Computed values

formula & symmetry & system & method & magnetic moment per atom [Bohr magnetons per atom] \\
\hline
VNbO4 & Cmmm & +1.5% biaxial strain in the (001) plane, other dimensions held & PBEsol & 0.3 \\
Cd3Mn2Te5 & R-3m & spins ferromagnetic & PBEsol & 0.9 \\
FePt2Cu & Pmmm & -2% uniaxial strain along [010] & PBEsol & 0.0 \\
Mn2Co4GaGe & R-3m, rhombohedral & - & LDA & 1.1 \\